Calculated properties

When IST (In3SbTe2) (Immm) (on the lattice of Sc3SbTe2) is calculated with r2SCAN meta-GGA, the DOS within ~0.2 eV of EF is 0.249 states/eV per atom.
We ran MS0 on AgPdIn2Bi2 (F222) and found that its DOS within ~0.2 eV of EF is 0.394 states/eV per atom.
When La2NbAsO8 (I-4m2) (+2% biaxial strain in the (100) plane, other dimensions held) is calculated with GW (G0W0 from HSE06), the theoretical Eg is 6.91 eV.
We ran DFT (PBEsol) on Ta3TiC2 (Pm) and found that its formation energy from the elements is -0.66 eV per atom.
We ran HSE06 hybrid DFT on Mg2PbGeSb4 (I-4) and found that its formation energy from the elements is -0.12 eV per atom.
We ran HSEsol+SOC on ScHfSn (P4/nmm) and found that its theoretical Eg is 0.00 eV.
When La4Ti3O12 (R-3) (+1.5% biaxial strain in the (0001) plane) is calculated with r2SCAN meta-GGA, the length of lattice vector a is 5.646 Å, the cell parameter along the c axis is 25.92 Å, the mass density is 6.206 g/cc, the average distance from each atom to its closest neighbor is 2.032 Å, the distance from lanthanum to the closest atom in its first coordination shell is 2.443 Å and the longest La–X distance (X = first-shell neighbor) is 2.813 Å. When unstrained La4Ti3O12 (12R, R-3) is measured, a = 5.551, c = 26.178 Å.
We ran DFT (PBEsol) on ordered MgNi2As0.5P1.5 (Amm2) (+5.4% shear strain between [100] and [001]) and found that its wavenumber of the lowest-lying optical phonon at the Brillouin zone centre (negative if imaginary) is 73.24 cm^-1.